According to DFT (r2SCAN), CoB (cobalt monoboride) (Pnma, No. 62) has a stiffness matrix element C11 of 447 GPa, a stiffness matrix element C12 of 238 GPa, a stiffness matrix element C13 of 234 GPa, a stiffness matrix element C22 of 527 GPa, a stiffness matrix element C23 of 234 GPa and a stiffness matrix element C33 of 567 GPa.
At the DFT (r2SCAN) level, Ca₂AuSn (P4/mmm, No. 123) shows a stiffness matrix element C11 of 76.1 GPa, a stiffness matrix element C12 of 32.4 GPa, a stiffness matrix element C13 of 34.9 GPa, a stiffness matrix element C33 of 86.5 GPa, a stiffness matrix element C44 of 32.6 GPa and a stiffness matrix element C66 of 22.6 GPa.
According to DFT (r2SCAN), BiRuO₄ (P2₁/c, No. 14) (remark: elastically unstable) has a stiffness matrix element C11 of 211 GPa, a stiffness matrix element C12 of 97.3 GPa, a stiffness matrix element C13 of 73.6 GPa, a stiffness matrix element C22 of 264 GPa, a stiffness matrix element C23 of 115 GPa and a stiffness matrix element C33 of 258 GPa.
According to r²SCAN+U+rVV10, C₇H₁₀CoN₂O₁₁ (P1̄, No. 2) has a stiffness matrix element C11 of 28.8 GPa, a stiffness matrix element C12 of 19.9 GPa, a stiffness matrix element C13 of 12.8 GPa, a stiffness matrix element C22 of 49.3 GPa, a stiffness matrix element C23 of 21.0 GPa and a stiffness matrix element C33 of 70.0 GPa.
According to DFT (r2SCAN), ZrPt₈ (I4/mmm, No. 139) has a stiffness matrix element C11 of 377 GPa, a stiffness matrix element C12 of 171 GPa, a stiffness matrix element C13 of 215 GPa, a stiffness matrix element C33 of 335 GPa, a stiffness matrix element C44 of 107 GPa and a stiffness matrix element C66 of 62.7 GPa.
At the DFT (r2SCAN) level, Ni2Cu3Zn2 (P-1) shows a stiffness matrix element C11 of 264 GPa, a stiffness matrix element C12 of 123 GPa, a stiffness matrix element C13 of 106 GPa, a stiffness matrix element C22 of 240 GPa, a stiffness matrix element C23 of 131 GPa and a stiffness matrix element C33 of 254 GPa.
According to DFT (r2SCAN), Ca3ZnAl3 (C2/m) has a stiffness matrix element C46 of 2.4 GPa.
According to DFT (r2SCAN), ScNiZn (Cmcm, No. 63) has a stiffness matrix element C44 of 48.3 GPa, a stiffness matrix element C55 of 85.9 GPa and a stiffness matrix element C66 of 42.7 GPa.